Rb2S3Si (space group C2/m, monoclinic) / r2SCAN meta-GGA / bulk modulus B_0 18 GPa